Simulation summary

r²SCAN+D3(BJ) gives trigonal VSnS2Se2 (space group No. 156) (-0.8% biaxial strain in the (0001) plane) a perpendicular strain ε_⊥ along the (0001) normal of 0.558 %.
rVV10 gives trigonal ScSnGeSbSe5 (space group No. 156) (+2% biaxial strain in the (0001) plane) a perpendicular strain ε_⊥ along the (0001) normal of -1.686 %.
PBE+D3(BJ) gives trigonal Mo2S2SeTe (space group No. 156) (+2.4% biaxial strain in the (0001) plane) a perpendicular strain ε_⊥ along the (0001) normal of -1.145 %.
GGA-PBE gives Mn2SeTe (space group P-6m2) (+1.2% biaxial strain in the (0001) plane) a perpendicular strain ε_⊥ along the (0001) normal of -0.939 %.
DFT-LDA predicts that trigonal Pb3S2Se (space group No. 164) (+1.6% biaxial strain in the (0001) plane) has a perpendicular strain ε_⊥ along the (0001) normal of -1.758 %.
GGA-PBEsol gives 3R-CaSi2 (space group R-3m) (-2.4% biaxial strain in the (0001) plane) a perpendicular strain ε_⊥ along the (0001) normal of 0.966 %.
r2SCAN meta-GGA predicts that C14 TiMn2 (-2.25% biaxial strain in the (0001) plane) has a perpendicular strain ε_⊥ along the (0001) normal of 2.388 %.
GGA-PBEsol gives rhombohedral Ag2TaNbO6 (space group No. 146) (+4.5% biaxial strain in the (0001) plane) a perpendicular strain ε_⊥ along the (0001) normal of -4.596 %.